Calculated properties

With r2SCAN, we obtain for BaPd2S4 (P21/m) (-0.8% biaxial strain in the (001) plane) a longest distance from Pd to its first shell of neighbours of 2.347 Å and a strain normal to the (001) plane of 0.957 %.

Calculations on Fe3Co3PdNi5 (Pmm2, #25) (P = 16 GPa) with EAM (force field) yield a volume of 10.6 Å³/atom.

With SevenNet-l3i5+D3(BJ) (machine-learned potential), we obtain for C4F6 (R-3m) (+3% biaxial strain in the (0001) plane) a lowest optical phonon at the zone centre (negative if imaginary) of -38.81 cm⁻¹.

Calculations on TaW4Cr4 (I4/mmm, #139) with PBEsol yield a lowest optical phonon at the zone centre (negative if imaginary) of 106.8 cm⁻¹.

With r2SCAN, we obtain for NiSi (C2/m, #12) (fixed NiGe cell) a mean distance to the nearest neighbour of 2.385 Å and a mean distance from the Si site to its 6 nearest neighbours of 2.438 Å.

With SG4, we obtain for Ba6ZrO8 (Fm-3m) (+4.5% shear strain between [110] and [001]) a calculated smallest direct gap of 2.609 eV.

With MACE-MPA-0 (machine-learned potential), we obtain for NdAs2O4Cl (P4/mmm, #123) a lowest optical phonon at the zone centre (negative if imaginary) of -250.8 cm⁻¹.

With HISS+SOC, we obtain for Sc3Ni4Zn2 (C2/m) a density of states within about 0.2 eV of the Fermi level of 0.344 states/eV per atom.

Calculations on Fe2CoGe (F-43m, #216) (+1% [001] uniaxial strain) with PET-OMat-S (machine-learned potential) yield an energy relative to the unstrained cell of 0.481 meV/atom and a uniaxial stress, positive in tension of 1.305 GPa.

With HSE06, we obtain for MgZnTe2 (Pmn2_1, #31) (+3% [100] uniaxial strain) a calculated band gap of 2.47 eV.

Calculations on K2HgSiSe4 (I-42m) (on the lattice of K2HgGeSe4) with HSE12 yield a calculated smallest direct gap of 3.143 eV and a hole mass (harmonic mean over directions) of 1.150 m_e.

Calculations on Cu2C2N2TeSe (P3m1, #156) with r2SCAN yield a median energy of the optical transitions of 5.100 eV.